a-Al₂O₃ (7.2 OH/nm²), C atom (in C2F3O2; bonded to 2 O and C) of reacted CF3COOH (split into C2F3O2 (on Al) and H (on O)), coverage 0.90 × 10¹⁴ cm⁻² by HSE06 ΔSCF on r²SCAN+rVV10 geometries (remark: not checked against measurements; one small patch, and a learned potential made the glass; the surface is metastable, as it has a lower form; other products may be lower; less sure, as electrons probably drifted into a level that the hole pulls down) → C 1s binding energy shift relative to C bonded to 2 O and C in gas-phase CF₃COOH -1.76 eV
hydroxylated monoclinic HfO2(-111), with 2.3 terminal OH and 2.3 bridging OH per nm², C atom (bonded to 2 H, C and S) of intact adsorbed BuSH, coverage 0.76 per nm² by HSE06 ΔSCF on r²SCAN+rVV10 geometries (remark: not checked against measurements) → core-level C 1s binding-energy shift (relative to C bonded to 2 H, C and S in gaseous BuSH) -0.74 eV
hydroxylated α-cristobalite SiO₂(101) (single silanols, 4.9 OH/nm²), C atom (in C9H17HfN2O3; bonded to H and 2 C; C-C 1.34 to 1.49 Å) of the adsorbed product of the step O-Hf(C5H5)(NMe2)2* + O3 → O-Hf(NMe2)2(C5H5O3)* (earlier: HfCp(NMe2)3 binds at O-H and loses NMe2 as HNMe2), coverage 0.61 × 10¹⁴ cm⁻² by HSE06 ΔSCF on r²SCAN+rVV10 geometries (remark: not checked against measurements; the product may have lower forms) → C 1s XPS chemical shift vs. C bonded to H, 2 C and Hf in the free HfCp(NMe2)3 molecule -0.62 eV
clean RuAl(110) surface, C atom (bonded to 3 H and C) of intact adsorbed acetylacetone (enol), coverage 1.00 × 10¹⁴ cm⁻² by RPBE ΔSCF on r²SCAN+rVV10 geometries (remark: not checked against measurements) → core-level C 1s binding-energy shift (relative to C bonded to 3 H and C in gaseous Hacac, 1.49 Å from its heavy neighbour, after adding the adsorbate-free surface's work function) -1.70 eV
clean AlN(101̄0) surface, C atom (bonded to 3 H and C; one of 2 alike) of intact adsorbed iPrOH, coverage 1.08 × 10¹⁴ cm⁻² by r²SCAN ΔSCF on r²SCAN+rVV10 geometries (remark: not checked against measurements; at best metastable, as a reacted form is lower) → core-level C 1s binding-energy shift (relative to C bonded to 3 H and C in gaseous iPrOH) -0.16 eV, initial-state part of the C 1s shift (relative to C bonded to 3 H and C in gaseous iPrOH) 1.14 eV, final-state (screening) part of the C 1s shift (relative to C bonded to 3 H and C in gaseous iPrOH) -1.30 eV
Ru(0001) slab with an ordered (2×2) overlayer of O adatoms in threefold hcp positions (¼ monolayer), C atom (bonded to H, 2 C and Zr; one of 5 alike) of intact adsorbed ZrCp(NMe2)3, coverage 0.99 × 10¹⁴ cm⁻² by r²SCAN ΔSCF on r²SCAN+rVV10 geometries (remark: not checked against measurements) → core-level C 1s binding-energy shift (relative to C bonded to H, 2 C and Zr in gaseous ZrCp(NMe2)3, after adding the adsorbate-free surface's work function) 0.00 eV, initial-state part of the C 1s shift (relative to C bonded to H, 2 C and Zr in gaseous ZrCp(NMe2)3, after adding the adsorbate-free surface's work function) 1.55 eV, final-state (screening) part of the C 1s shift (relative to C bonded to H, 2 C and Zr in gaseous ZrCp(NMe2)3, after adding the adsorbate-free surface's work function) -1.55 eV
amorphous InGaZnO4 with 6.9 OH per nm², C atom (bonded to H, 2 C and Hf; one of 5 alike) of intact adsorbed HfCp(NMe2)3, coverage 0.86 per nm² by HSE06 ΔSCF on r²SCAN+rVV10 geometries (remark: not checked against measurements; one small patch, and a learned potential made the glass; the surface is metastable, as it has a lower form) → C 1s XPS chemical shift vs. C bonded to H, 2 C and Hf in the free HfCp(NMe2)3 molecule -0.37 eV
Mo(110) (clean surface), C atom (bonded to H and 2 C, and to 3 Mo of the surface) of intact adsorbed CoCp2, coverage 0.89 × 10¹⁴ cm⁻² by RPBE ΔSCF on r²SCAN+rVV10 geometries (remark: not checked against measurements; partly dissociated, with a bond stretched by over 18%) → shift in C 1s core ionisation energy (binding energy plus adsorbate-free surface work function) relative to carbon attached to 4 H in CH₄ gas -1.96 eV